DFT results

Calculations on trigonal Ti3PO2 (space group P-3m1) with DFT-r2SCAN yield a calculated electronic band gap of 0.00 eV.

Calculations on tetragonal KBa4Sb3O (space group I4/mcm) with MPB, on r2SCAN with the gap of HSE06 yield a minimum wavelength for anomalous GVD in a waveguide of 1015 nm.

With DFT-r2SCAN, we obtain for orthorhombic K2BeSe2 (space group Ibam) a volume of 26.7 A^3/atom.

With DFT-r2SCAN, we obtain for monoclinic Th2C2As (space group C2/c) a modulus of rigidity (G) of 53 GPa and a Young's modulus (Y) of 137 GPa.

Calculations on rhombohedral Ga4C3 (space group R-3m) with DFT-r2SCAN yield a modulus of rigidity (G) of 107 GPa and a Young's modulus (Y) of 258 GPa.

With r2SCAN with independent particles and HSE06's gap, at long wavelengths, we obtain for rhombohedral scandium oxide (space group R-3c) a zero-frequency birefringence at the independent-particle level of 0.063 and a static refractive index in the independent-particle approximation of 1.99. In experiments on Sc2O3 (Ia-3), the refractive index is 1.91.

With r2SCAN+U, we obtain for LiMn2O(PO4)2 (space group Pnma) a density ρ of 3.37 g/cm³ and an energy above the convex hull of competing phases of 27 meV/atom.

With DFT-r2SCAN, we obtain for orthorhombic Y3Cu2Ga (space group Cmcm) a net spin moment of 0.00 μB/atom.

With evGW0, we obtain for titanite-type CaAlSiO4F a calculated electronic band gap of 9.24 eV.

Calculations on RbInTe2 (space group I4/mcm) with r2SCAN+rVV10 yield a modulus of rigidity (G) of 13 GPa and a Young's modulus (Y) of 33 GPa.

Calculations on monoclinic tin sesquioxide (space group P21/c) (temperature: 300) with Boltzmann equation in r2SCAN+rVV10 yield a κ_l,avg (300 K, phonon BTE, r2SCAN) of 9.01 W/m·K, a lattice thermal conductivity along the least conductive direction at 300 K (BTE, r2SCAN) of 3.01 W/m·K, a lattice thermal conductivity anisotropy κ_max/κ_min at 300 K (dispersion-corrected r2SCAN) of 4.54, a mean relative phonon linewidth at 300 K (dispersion-corrected r2SCAN) of 1.0 % and an off-diagonal share of the lattice thermal conductivity at 300 K from r2SCAN Boltzmann transport of 2.00 %.

Calculations on rhombohedral CdAlSbS (space group R3m) with r2SCAN+rVV10 with the gap of HSE06, with independent particles yield an extinction coefficient κ of the film at a wavelength of 633 nm of 0.03 and a film RI at 633 nm of 2.96.

Calculations on triclinic Ga2AlAsSe3 (space group P1) (temperature: 300) with DFT-r2SCAN yield a r2SCAN-BTE phonon thermal conductivity at 300 K, maximised over all directions of 10.69 W/m·K, a Tr(κ_L)/3 of the isotopically pure material at 300 K (BTE, r2SCAN functional) of 9.95 W/m·K, a 4ph scattering rate Γ_4ph normalised by the total rate for heat-carrying modes at 300 K (BTE with r2SCAN force constants) of 5.4 %, a phonon MFP at 50% of cumulative κ_L at 300 K from the Boltzmann transport equation with r2SCAN of 110.8 nm, a r2SCAN-BTE κ_l ∥ a at 300 K of 9.35 W/m·K and a lattice contribution to the thermal conductivity along b at 300 K (Boltzmann transport, r2SCAN meta-GGA) of 9.22 W/m·K.

With phonons at Γ and the response to a field (r2SCAN+rVV10), we obtain for triclinic Tl2GeSe3 (space group P-1) a low-frequency dielectric constant used as input to AMSET of 22.9 and an effective polar phonon frequency in energy units of 11 meV.

With DFT-HSE06, we obtain for MnVO4 (space group Imma) a calculated electronic band gap of 3.26 eV.

Calculations on orthorhombic Sc3CoRu2 (space group Cmmm) with DFT-r2SCAN yield a spectral width of the hyperbolic region of 0.00 eV, a C* of 4, a CIE L* of 73, an a* (CIE 1976 L*a*b*) of -1, a colour coordinate b* of 4 and a minimum plasma energy over polarizations of 2.15 eV.

With DFT-r2SCAN, we obtain for orthorhombic Ga2SnO4 (space group Ama2) a Debye velocity v_D of 2.38 km/s, a maximum sound velocity over all directions of 5.34 km/s, a lowest elastic wave velocity along any direction of 1.08 km/s, an acoustic impedance Z (polycrystal) of 21.8 MRayl and a Cahill–Watson–Pohl κ_L,min at T = 300 K of 0.73 W/m·K.

With the Boltzmann equation for a metal (r2SCAN, scaled by Ziman's formula, with PBEsol's spin-orbit correction), we obtain for cubic OsGa (space group Pm-3m) a resistivity due to phonon scattering at 77 K, calculated with Ziman's formula of 2.90 uOhm cm.

Calculations on trigonal Na2PtC2 (space group P-3m1) with DFT-HSE06 yield a calculated electronic band gap of 0.91 eV.

With GW (G₀W₀@HSE06), we obtain for tetragonal BeZnGe2As4 (space group I-42m) (start: HSE06) a calculated electronic band gap of 0.78 eV.

With DFT-HSE06, we obtain for pseudobrookite-type magnesium dititanate a calculated electronic band gap of 4.54 eV. Experimentally, it has a band gap of 3.6 eV (298 K).

Calculations on tetragonal NdNi2Sb2 (space group P4/nmm) with DFT-r2SCAN yield an average screening-induced shift of the nickel 2p3/2 level of -0.03 eV.

With HSE06, on the structure from r2SCAN+rVV10, we obtain for ScSbS3 (space group Pnma) an ε_∞ (HSE06) of 7.52.

With DFT-r2SCAN, we obtain for orthorhombic BaRhIn2 (space group Cmcm) a density ρ of 7.46 g/cm³, an energy above the convex hull of competing phases of -13 meV/atom, a cohesive energy of the solid of 3.65 eV/atom and a Fermi-level density of states of 0.45 per eV per atom.

Calculations on monoclinic Zn2Sn2SbP3 (space group C2) with r2SCAN, of the electrons alone, at long wavelengths yield a birefringence Δn of 0.205 and an index of refraction of 3.528.

With DFT-r2SCAN, we obtain for orthorhombic Ti4ZnN2 (space group Cmcm) a lowest Drude plasma frequency in any crystal direction of 1.96 eV, a plasma frequency maximized over polarization directions of 3.95 eV, a plasma energy along the a direction of 3.95 eV, a b-axis plasma frequency of 1.96 eV, an ω_p,c of 2.81 eV and a Fermi velocity (RMS average) of 3.56 10⁵ m/s.

Calculations on rhombohedral Sr6ScAl(BO3)6 (space group R-3) with DFT-HSE06 yield a calculated minimum vertical gap between the valence and conduction bands of 6.92 eV and a calculated band gap including spin-orbit coupling of 6.89 eV.

With DFT-r2SCAN, we obtain for rhombohedral discandium carbide (space group R-3m) (remark: the magnetic order is undecided) a net spin moment of 0.06 μB/atom.

With DFT-r2SCAN, we obtain for orthorhombic Mg2HgTe3 (space group Cmc21) a net spin moment of 0.00 μB/atom.

With r2SCAN+rVV10, we obtain for cubic BiPtTe (space group P213) an E_form of -0.37 eV/atom.

Calculations on a (10-13)-oriented surface of hexagonal Ta2MnFe3 (space group P63/mmc) with DFT-r2SCAN yield a specific surface energy of 2.81 J/m².

With DFT-r2SCAN, we obtain for a (110)-oriented surface of orthorhombic Mg2CdSe3 (space group Cmc21) an ionization potential (IP) of 6.49 eV.